First-principles data

harmonic transition-state theory on RPBE//rev-vdW-DF2 run on splitting of surface-bound Si2H6 into 2 surface-bound SiH3 fragments on molybdenum(110) with a pre-existing silicon coverage of 10.7 atoms per nm², slab area 1.12 × 10⁻¹⁴ cm² per cell (remark: the reactant is unbound in this method, so this means little) finished: 200 °C forward rate constant, log10(k/s⁻¹) = 2.7, 300 °C forward rate constant, log10(k/s⁻¹) = 4.3, 400 °C forward rate constant, log10(k/s⁻¹) = 5.4
harmonic transition-state theory on r²SCAN+rVV10//rev-vdW-DF2 run on reaction cyclo[C(CH2CH3)CH2CH2CHCH]* → EtCpH* + H* on Ru(10-15), EtCpH: 1-ethylcyclopentadiene (remark: the same calculation in rev-vdW-DF2 missed its lab check on barriers) finished: 200 °C forward rate constant, log10(k/s⁻¹) = 12.0, 300 °C forward rate constant, log10(k/s⁻¹) = 12.2, 400 °C forward rate constant, log10(k/s⁻¹) = 12.4, log10(k_rev/s⁻¹) at 300 °C, per site at unit coverages = 6.2
harmonic transition-state theory on r²SCAN+rVV10//rev-vdW-DF2 run on splitting of surface-bound C2H2 into 2 surface-bound CH fragments on iridium(111) with a pre-existing boron coverage of 23.3 atoms per nm², slab area 1.03 × 10⁻¹⁴ cm² per cell (remark: the same calculation in rev-vdW-DF2 missed its lab check on clean surfaces' barriers; the surface itself rearranges; the layer rearranges into a higher form than its reference, and a lower one may exist; the saddle has no imaginary mode on a rigid slab; the search may have missed a lower arrangement of the layer) finished: 200 °C forward rate constant, log10(k/s⁻¹) = -3.1, 300 °C forward rate constant, log10(k/s⁻¹) = -0.2, 400 °C forward rate constant, log10(k/s⁻¹) = 1.8
harmonic transition-state theory on r²SCAN+rVV10//rev-vdW-DF2 run on RhCl(PF3)2* → Rh(PF3)2* + Cl* on Rh(111) precovered with 12.7 H/nm², slab area 1.57 × 10⁻¹⁴ cm² per cell (remark: the same calculation in rev-vdW-DF2 missed its lab check on clean surfaces' barriers; the slab's lower magnetic state isn't used; may be too fast, as any rise to the separated fragments isn't counted) finished: 200 °C forward rate constant, log10(k/s⁻¹) = 9.7, 300 °C forward rate constant, log10(k/s⁻¹) = 10.2, 400 °C forward rate constant, log10(k/s⁻¹) = 10.5, log10 of the probability of reaction per impinging gas molecule at 300 °C, provided the layer does not block it = 0.0